Calculated properties

Mg2AsN3 [Cmc21], neutral Mg vacancy, Mg-rich
functional: r2SCAN
formation energy E_f: 6.3 eV

CuFeO(PO4) [Pnma], neutral oxygen vacancy (V_O), Wyckoff position 4c at (0.42, 0.25, 0.37), O-rich limit
functional: r²SCAN+U
formation energy E_f: 3.3 eV

Tb4N2Se3 [C2/m], neutral terbium vacancy (V_Tb), 4i, frac. coords. 0.44 0 0.15, μ_Tb at the Tb-rich limit
functional: r2SCAN
formation energy E_f: 8.8 eV

Y2Co(SO4)2(TeO3)2 [P-1], neutral S vacancy, S-rich
functional: r²SCAN+U
formation energy E_f: 8.8 eV

Ca2Ag7 [Cmcm], neutral silver vacancy (V_Ag), Wyckoff position 8g (0.25, 0.92, 0.25), Ag-rich limit
functional: r2SCAN
formation energy E_f: 0.8 eV

tin monosulfide [Cmcm], neutral sulfur vacancy (V_S), S-rich conditions
functional: r²SCAN+rVV10
formation energy E_f: 1.9 eV

Ge2SiS4 [P2_1/c], neutral sulfur vacancy (V_S), 4e site (0.07, 0.19, 0.6), under S-rich conditions
functional: r²SCAN+rVV10
formation energy E_f: 2.1 eV

Ba3Sc2Cr2As2O5 [I4/mmm], neutral O vacancy, site 8g at 0 0.5 0.08, O-rich
functional: r2SCAN
formation energy E_f: 5.2 eV